First-principles data

Formula; Space group; Theory; m_h* (DOS) [m_0]; Effective density of states at the valence band edge at 300 K [cm⁻³]; VB1–VB2 splitting [eV]
InSiSe3; C2/m; r²SCAN+rVV10; 1.6; 5.3e+19; 0.51